At the PBEsol level, the (10-10) surface of LuSc2N3 [P-3m1] (8.4 Å film) shows a vacuum work function of 3.7 eV.
At the PBEsol level, orthorhombic TaNbAsP [Imm2] shows an average volume per atom of 16 Å³ per atom.
According to PBEsol, the (11-20) trigonal Ga2NP surface [P3m1] (3.5-Å-thick slab) has a CBM depth below vacuum of 3.3 eV.
According to HSE06, the (100) surface of BaBiO2Br [I4mm] (4.1 Å film) has a calculated bandgap energy of 3.8 eV.
At the SCAN level, WMo3Te8 [Pm] shows a mean density of states in a window of roughly ±0.4 eV centred on E_F of 0.297 states/eV per atom.
According to PET-OMat-S (machine-learned potential), the (100) orthorhombic MgNi2AgGe2 surface [Pmn2_1] (8.1-Å-thick slab) has a surface formation energy of 1.0 J/m2.
At the r2SCAN level, neutral C_N in orthorhombic Nb2CN [Pmm2] (32-site supercell, all Δμ = 0 relative to the elemental phases) shows a defect formation enthalpy ΔH_f of 2.3 eV.
According to PBE, beta-AlGaO3 has a cell parameter a of 12.16 Å, a unit-cell parameter b of 2.992 Å, a cell parameter along the c axis of 5.785 Å, a crystal density of 4.710 g/cm³, a ⟨d_NN⟩ of 1.866 Å and a conventional unit-cell parameter β of 104.3 °.
At the PBEsol level, the (110) orthorhombic SnS surface [Pnma] (7.5-Å-thick slab) shows a ⟨d_NN⟩ of 2.602 Å, a distance between the top and bottom atomic planes of the slab of 6.428 Å and a minimum nearest-neighbour distance of 2.545 Å.
At the PBE level, a (100) film of Ta6C5Si (about 10 Å thick ({110} on the underlying cubic axes), with Mo for the outermost Ta) shows a mean density of states in a window of roughly ±0.2 eV centred on E_F of 0.375 states/eV per atom.
According to r2SCAN+D3(BJ), a sheet of ScHO2 [Cmc21] (1 layer) has a calculated bandgap energy of 4.7 eV.
Experimentally, SiO2 (amorphous) has a mean surface energy of 0.27 J/m² (surface enthalpy). At the PBEsol+D3 level, a (110)-oriented surface of orthorhombic tridymite (SiO2) [C222_1] (13.2-Å-thick slab) (remark: doubtful: it includes the strain energy of another functional's geometry) shows a surface formation energy of 1.9 J/m2.